Calculated properties

B on Zr's site in monoclinic ZrO2 (space group P21/c) (charge -1, B relaxed off the site, like an interstitial beside a vacancy, no free-carrier scattering, 1e20 defects/cm³, averaged over directions) was studied in r2SCAN + T-matrix and Boltzmann transport (remark: this method missed its lab check on dopants that give free carriers; the defect's scattering is probably a little low; the host's anharmonic force constants fit less well than usual), where its lattice thermal conductivity at 300 K (free paths limited by boundaries to 20 nm) equals 4.33 W/(m K), its lattice thermal conductivity at 300 K (free paths limited by boundaries to 100 nm) equals 5.99 W/(m K) and its lattice thermal conductivity at 300 K (free paths limited by boundaries to 1000 nm) equals 7.69 W/(m K).